According to LAK with a full core hole on r2SCAN geometries, an O atom (neighbours Ga at 1.79 Å (which has 4 O), In at 2.02 Å (5 O)) in amorphous InGaZnO₄ (defect-free, melt-quenched sample 8, broadened by 1 eV, energy scale aligned to the experimental peak of ZnO) (remark: not checked against measurements; a learned potential made the glass) has an O K-edge absorption intensity at the top of peak 1 of 3 (as a cross section) of 0.82 Mb, a cross section at the 2nd of 3 maxima in the O K-edge NEXAFS of 0.99 Mb and an oxygen K-edge X-ray absorption cross section at peak 3 of 3 of 0.46 Mb.

At the r2SCAN with a full core hole level, an O atom (neighbours Zn at 1.79 Å (which has 3 O), In at 2.06 Å (5 O), In at 2.06 Å (5 O); 3.19 Å from the defect) at an O vacancy (charge +2; the missing O was bonded to 2 In, 1 Ga and 1 Zn; nearest metals In at 2.1 Å, In at 2.3 Å, Ga at 2.4 Å, Zn at 2.9 Å and Ga at 3.3 Å) in amorphous mixed oxide of indium, gallium and zinc in the atomic proportions 3:1:2 (broadening width 1 eV, energies corrected to reproduce the experimental peak in ZnO) (remark: not checked against measurements; a learned potential made the glass; includes a lasting rearrangement of the glass) shows an O K-edge absorption intensity at the top of peak 1 of 2 (as a cross section) of 1.04 Mb and a cross section at the 2nd of 2 maxima in the O K-edge NEXAFS of 0.69 Mb.

At the r2SCAN with half a core hole level, an O atom (neighbours Ga at 1.89 Å (which has 4 O), In at 2.14 Å (6 O), In at 2.18 Å (5 O), In at 2.47 Å (6 O)) in amorphous In-Ga-Zn oxide (In:Ga:Zn = 1:2:1) (defect-free, quenched sample 4, 1 eV broadening, energy scale calibrated to ZnO's measured peak) (remark: not checked against measurements; a learned potential made the glass) shows an O K-edge absorption intensity at the top of peak 1 of 3 (as a cross section) of 0.96 Mb, a cross section at the 2nd of 3 maxima in the O K-edge NEXAFS of 1.09 Mb and an oxygen K-edge X-ray absorption cross section at peak 3 of 3 of 1.22 Mb.

According to r2SCAN with half a core hole, an O atom (neighbours Zn at 1.92 Å (which has 4 O), Zn at 2.01 Å (4 O), Zn at 2.04 Å (4 O), In at 2.09 Å (6 O)) in amorphous oxide of In and Zn in the atomic ratio 1:3 (defect-free, melt-quenched sample 3, broadened by 1 eV, energy scale aligned to the experimental peak of ZnO) (remark: not checked against measurements; a learned potential made the glass) has an O K-edge absorption intensity at the top of peak 1 of 4 (as a cross section) of 0.81 Mb, a cross section at the 2nd of 4 maxima in the O K-edge NEXAFS of 0.96 Mb, an oxygen K-edge X-ray absorption cross section at peak 3 of 4 of 0.92 Mb and an O K-edge XAS peak cross-section (peak 4 of 4) of 0.80 Mb.

At the LAK with a full core hole on r2SCAN geometries level, an O atom (neighbours In at 2.11 Å (which has 6 O), In at 2.13 Å (6 O), In at 2.19 Å (6 O), In at 2.37 Å (6 O)) in amorphous mixed oxide of indium, gallium and zinc in the atomic proportions 3:1:1 (defect-free, melt-quenched sample 3, broadened by 1 eV, energy scale aligned to the experimental peak of ZnO) (remark: not checked against measurements; a learned potential made the glass) shows an O K-edge absorption intensity at the top of peak 1 of 4 (as a cross section) of 1.14 Mb, a cross section at the 2nd of 4 maxima in the O K-edge NEXAFS of 0.66 Mb, an oxygen K-edge X-ray absorption cross section at peak 3 of 4 of 0.63 Mb and an O K-edge XAS peak cross-section (peak 4 of 4) of 0.39 Mb.

According to r2SCAN with half a core hole, an O atom (neighbours Zn at 2.02 Å (which has 4 O), In at 2.06 Å (6 O), Zn at 2.07 Å (4 O), In at 2.14 Å (5 O)) in amorphous mixed oxide of indium, gallium and zinc in the atomic proportions 4:2:3 (defect-free melt-quenched model 3, after rearrangement to a lower-energy configuration, 1 eV broadening, energies calibrated against the measured peak of ZnO) (remark: not checked against measurements; a learned potential made the glass) has an O K-edge absorption intensity at the top of peak 1 of 4 (as a cross section) of 0.63 Mb, a cross section at the 2nd of 4 maxima in the O K-edge NEXAFS of 0.83 Mb, an oxygen K-edge X-ray absorption cross section at peak 3 of 4 of 0.82 Mb and an O K-edge XAS peak cross-section (peak 4 of 4) of 0.97 Mb.

According to LAK with a full core hole on r2SCAN geometries, an O atom (neighbours Zn at 1.90 Å (which has 3 O), Ga at 1.93 Å (5 O), In at 2.16 Å (4 O); 2.15 Å from the defect) at an O vacancy (charge +2; the missing O was bonded to 1 In and 3 Zn; nearest metals In at 1.6 Å, Zn at 2.5 Å, Zn at 2.5 Å, Zn at 2.7 Å and Ga at 3.0 Å) in amorphous mixed oxide of indium, gallium and zinc in the atomic proportions 1:1:4 (broadening width 1 eV, energies corrected to reproduce the experimental peak in ZnO) (remark: not checked against measurements; a learned potential made the glass) has an O K-edge absorption intensity at the top of peak 1 of 5 (as a cross section) of 0.93 Mb, a cross section at the 2nd of 5 maxima in the O K-edge NEXAFS of 0.63 Mb, an oxygen K-edge X-ray absorption cross section at peak 3 of 5 of 0.68 Mb, an O K-edge XAS peak cross-section (peak 4 of 5) of 0.52 Mb and an O K-edge XAS peak cross-section (peak 5 of 5) of 0.55 Mb.

According to r2SCAN with a full core hole, an O atom (neighbours Zn at 2.04 Å (which has 4 O), In at 2.18 Å (5 O), In at 2.20 Å (5 O), In at 2.25 Å (6 O)) in amorphous mixed oxide of indium, gallium and zinc in the atomic proportions 2:1:1 (defect-free, melt-quenched sample 3, broadened by 1 eV, energy scale aligned to the experimental peak of ZnO) (remark: not checked against measurements; a learned potential made the glass) has an O K-edge absorption intensity at the top of peak 1 of 2 (as a cross section) of 1.14 Mb and a cross section at the 2nd of 2 maxima in the O K-edge NEXAFS of 0.69 Mb.

According to LAK with a full core hole on r2SCAN geometries, an O atom (neighbours Ga at 1.85 Å (which has 4 O), Ga at 1.97 Å (5 O), Ga at 2.13 Å (6 O)) in amorphous Ga2O3 (defect-free, quenched sample 3, 1 eV broadening, energy scale calibrated to ZnO's measured peak) (remark: not checked against measurements; a learned potential made the glass) has an O K-edge absorption intensity at the top of peak 1 of 2 (as a cross section) of 1.51 Mb and a cross section at the 2nd of 2 maxima in the O K-edge NEXAFS of 0.79 Mb.

According to LAK with a full core hole on r2SCAN geometries, an O atom (neighbours Ga at 1.87 Å (which has 4 O), Zn at 1.99 Å (3 O), Zn at 2.14 Å (4 O), In at 2.17 Å (6 O)) in amorphous mixed oxide of indium, gallium and zinc in the atomic proportions 1:1:2 (defect-free, melt-quenched sample 2, broadened by 1 eV, energy scale aligned to the experimental peak of ZnO) (remark: not checked against measurements; a learned potential made the glass) has an O K-edge absorption intensity at the top of peak 1 of 2 (as a cross section) of 1.08 Mb and a cross section at the 2nd of 2 maxima in the O K-edge NEXAFS of 1.08 Mb.

According to r2SCAN with a full core hole, an O atom (neighbours Ga at 1.82 Å (which has 4 O), In at 2.19 Å (6 O), In at 2.31 Å (6 O), In at 2.41 Å (6 O)) in amorphous oxide of In and Ga in the atomic ratio 3:1 (defect-free, melt-quenched sample 3, broadened by 1 eV, energy scale aligned to the experimental peak of ZnO) (remark: not checked against measurements; a learned potential made the glass) has an O K-edge absorption intensity at the top of peak 1 of 4 (as a cross section) of 1.41 Mb, a cross section at the 2nd of 4 maxima in the O K-edge NEXAFS of 0.90 Mb, an oxygen K-edge X-ray absorption cross section at peak 3 of 4 of 0.64 Mb and an O K-edge XAS peak cross-section (peak 4 of 4) of 0.44 Mb.

At the r2SCAN with half a core hole level, an O atom (of a hydroxyl; neighbours In at 2.14 Å (which has 5 O), In at 2.25 Å (6 O); H at 0.989 Å; 0.99 Å from the defect) at interstitial H (charge +1; as a hydroxyl; nearest metals In at 2.7 Å, In at 2.7 Å, In at 2.8 Å, In at 3.1 Å and In at 3.3 Å) in amorphous In2O3 (1 eV broadening, energy scale calibrated to ZnO's measured peak) (remark: not checked against measurements; a learned potential made the glass; includes a lasting rearrangement of the glass) shows an O K-edge absorption intensity at the top of peak 1 of 3 (as a cross section) of 0.72 Mb, a cross section at the 2nd of 3 maxima in the O K-edge NEXAFS of 1.07 Mb and an oxygen K-edge X-ray absorption cross section at peak 3 of 3 of 1.16 Mb.